Simulation summary

| crystal | method | remark | static dielectric constant | electronic dielectric constant |
|---|---|---|---|---|
| amorphous GeSe | r2SCAN on r2SCAN+rVV10 cells | a learned potential made the glass | 15.19 | 8.98 |
| amorphous Al₂SiO₅ | r2SCAN on r2SCAN+rVV10 cells | a learned potential made the glass | 6.53 | 2.55 |
| amorphous Y₂Si₂O₇ | r2SCAN on r2SCAN+rVV10 cells | a learned potential made the glass | 10.99 | 3.09 |
| densified amorphous SiO2 | r2SCAN on r2SCAN+rVV10 cells | the glass is a bond-switching model | 4.32 | 2.33 |